{"compound": "7.5 HCl nm⁻² on initially bare hexagonal La2O3(0001)", "system": "1.20 nm² surface cell", "method": "r²SCAN+rVV10", "remark": "a rebuilt layer, which a real surface needn't reach; from a provisional projection", "mean ICOHP of the intact back bonds to La before the modification (surface O bonded to 1 H of the added atoms) [eV]": -3.72, "mean ICOHP of the intact back bonds to La after the modification (surface O bonded to 1 H of the added atoms) [eV]": -2.59}